Simulation summary

DFT (r2SCAN) run on La-substituted wurtzite Al0.75Sc0.25N (16.7% cation-site substitution), zero pressure, one Al28Sc12La8N48 SQS, single-domain state (remark: the same calculation in r2SCAN+rVV10 missed its lab check) finished: piezoelectric constant d33 = 16.5 pm/V, piezoelectric constant d31 = -7.2 pm/V, piezoelectric constant d15 = -8.0 pm/V, piezoelectric constant d33,f of a clamped film (along c) = 9.01 pm/V
DFT (r2SCAN) run on charge-compensated La/Ce co-doped polar orthorhombic ZrO2 (Pca2_1) with La on 6.25% and Ce on 3.12% of cation sites and vacancies on 1.56% of O sites, fully relaxed, one Zr29La2CeO63 special quasirandom structure (SQS), single-domain, x_1 along the long axis and x_3 along P, with P referenced to fluorite (remark: not checked against measurements) finished: piezoelectric constant d33 = -2.3 pm/V, piezoelectric constant d31 = -2.9 pm/V, piezoelectric constant d32 = -3.1 pm/V, piezoelectric constant d15 = -4.1 pm/V, piezoelectric constant d24 = 9.3 pm/V, piezoelectric constant d33,f of a clamped film (along c) = -4.17 pm/V
DFT (r2SCAN) run on hexagonal wurtzite ZnO with 2.08% oxygen deficiency in the form of uncompensated vacancies, Zn48O47 supercell, cell relaxed to zero stress, no domain walls (remark: not checked against measurements; may be wrong, to judge by measurements) finished: piezoelectric constant d33 = 11.0 pm/V, piezoelectric constant d31 = -5.5 pm/V, piezoelectric constant d15 = -12.0 pm/V, piezoelectric constant d33,f of a clamped film (along c) = 5.59 pm/V
DFT-PBEsol run on polar o-phase ZrO2 with Ge on 6.25% of cation sites, the dopants occupying neighbouring cation planes one after another, perpendicular to the Pca2_1 c axis, cell and ions relaxed to zero stress, Zr30Ge2O64 cell, single-domain state, 1 along the long axis, 3 along P measured from the fluorite phase (remark: not checked against measurements; uncertain, as one strain is very soft) finished: piezoelectric constant d33 = -1.8 pm/V, piezoelectric constant d31 = -4.6 pm/V, piezoelectric constant d32 = -4.0 pm/V, piezoelectric constant d15 = -8.8 pm/V, piezoelectric constant d24 = 14.0 pm/V
r2SCAN+rVV10 run on polar orthorhombic (Pca21) ZrO2 with Ti on 9.38% of the cation sites, fully relaxed, one Zr29Ti3O64 special quasirandom structure (SQS), single-domain, x_1 along the long axis and x_3 along P, with P referenced to fluorite (remark: not checked against measurements) finished: piezoelectric constant d33 = -4.5 pm/V, piezoelectric constant d31 = -11.8 pm/V, piezoelectric constant d32 = -4.1 pm/V, piezoelectric constant d15 = -7.8 pm/V, piezoelectric constant d24 = 7.1 pm/V, piezoelectric constant d33,f of a clamped film (along c) = -7.63 pm/V
hybrid DFT (HSE06) run on wurtzite AlN with Ga on 12.5% of the cation sites and La on 12.5% of the cation sites, stress-free, one quasi-random Al36Ga6La6N48 cell, single domain (remark: the same calculation in r2SCAN+rVV10 missed its lab check) finished: piezoelectric constant d33 = 6.7 pm/V, piezoelectric constant d31 = -2.9 pm/V, piezoelectric constant d15 = -6.2 pm/V, piezoelectric constant d33,f of a clamped film (along c) = 4.70 pm/V
DFT (LDA) run on B-substituted wurtzite Al0.67Sc0.33N (8.33% cation-site substitution), zero pressure, one Al28Sc16B4N48 SQS, single-domain state (remark: the same calculation in r2SCAN+rVV10 missed its lab check) finished: piezoelectric constant d33 = 30.1 pm/V, piezoelectric constant d31 = -10.6 pm/V, piezoelectric constant d15 = -2.6 pm/V, piezoelectric constant d33,f of a clamped film (along c) = 14.46 pm/V
DFT (LDA) run on vacancy-compensated, anion-doped Pca2₁ HfO2 with N on 9.38% of anion sites and 4.69% of O sites empty, cell and ions relaxed to zero stress, Hf32O55N6 cell, single-domain state, 1 along the long axis, 3 along P measured from the fluorite phase (remark: not checked against measurements) finished: piezoelectric constant d33 = 0.2 pm/V, piezoelectric constant d31 = 0.7 pm/V, piezoelectric constant d32 = -2.1 pm/V, piezoelectric constant d15 = 1.7 pm/V, piezoelectric constant d24 = 11.0 pm/V, piezoelectric constant d33,f of a clamped film (along c) = -0.31 pm/V
hybrid DFT (HSE06) run on wurtzite GaN with Sc on 16.7% of the cation sites, stress-free, one quasi-random Ga40Sc8N48 cell, single domain (remark: the same calculation in r2SCAN+rVV10 missed its lab check) finished: piezoelectric constant d33 = 5.5 pm/V, piezoelectric constant d31 = -2.4 pm/V, piezoelectric constant d15 = -3.1 pm/V, piezoelectric constant d33,f of a clamped film (along c) = 3.74 pm/V
DFT-PBEsol run on Al- and Ta-codoped o-HfO2 (Pca2₁), Al at 6.25% and Ta at 6.25% of the cation sublattice, fully relaxed, one Hf28Al2Ta2O64 special quasirandom structure (SQS), single-domain, x_1 along the long axis and x_3 along P, with P referenced to fluorite (remark: not checked against measurements) finished: piezoelectric constant d33 = -2.0 pm/V, piezoelectric constant d31 = -5.5 pm/V, piezoelectric constant d32 = -1.6 pm/V, piezoelectric constant d15 = -4.9 pm/V, piezoelectric constant d24 = 8.5 pm/V, piezoelectric constant d33,f of a clamped film (along c) = -3.90 pm/V
hybrid DFT (HSE06) run on polar orthorhombic (Pca21) HfO2 with Fe on 12.5% of the cation sites and compensating vacancies on 3.12% of the O sites, fully relaxed, one Hf28Fe4O62 special quasirandom structure (SQS), single-domain, x_1 along the long axis and x_3 along P, with P referenced to fluorite (remark: not checked against measurements) finished: piezoelectric constant d33 = -2.1 pm/V, piezoelectric constant d31 = -5.0 pm/V, piezoelectric constant d32 = -1.5 pm/V, piezoelectric constant d15 = -4.1 pm/V, piezoelectric constant d24 = 4.1 pm/V, piezoelectric constant d33,f of a clamped film (along c) = -3.60 pm/V
r2SCAN+rVV10 run on wurtzite GaN with Dy on 4.17% of the cation sites, stress-free, one quasi-random Ga46Dy2N48 cell, single domain (remark: this method missed its lab check) finished: piezoelectric constant d33 = 3.4 pm/V, piezoelectric constant d31 = -1.7 pm/V, piezoelectric constant d15 = -3.6 pm/V, piezoelectric constant d33,f of a clamped film (along c) = 2.39 pm/V